Within r2SCAN+rVV10, for its lowest face, trigonal Br6 Sn1 V2 (P3̄1c, #163) is found to have a surface energy of 0.22 J m⁻² and a surface ionization energy of 4.90 eV. Within r2SCAN, for its lowest face, LaY2Ni2CuSi5Se (Pmmn) is found to have a surface energy of 0.18 J m⁻² and a work function of 4.42 eV.